tetragonal MgPt2Al in I4/mmm, tetragonal | hybrid DFT (HSE06) | bulk modulus 172 GPa
TiSe2Cl2 in P-1 | rVV10 | bulk modulus 29 GPa